tetragonal La6ZnAlC2 (space group P4/mmm), in the La6ZnInC2 lattice by DFT-PBEsol → theoretical band gap 0.00 eV